Computed values

PBEsol, with HSE06's band energies gives tetragonal AgZn$_2$InS$_4$ in #121 an acoustic-mode share of the resistance to electron transport, to the nearest 5 percent of 0.00 %, an electron momentum relaxation time of 55 fs, a μ$_n$ from full matrix elements, maximum over axes of 500 cm2/V·s, an abs(S) at n$_e$ = 10¹⁸ cm⁻³ (same model) of 240 μV K⁻¹, a conduction-band density-of-states mass from the HSE06 band structure of 0.19 m_e and an ab-plane electron mobility μ$_e$ for tetragonal, trigonal or hexagonal symmetry of 500 cm2/V·s.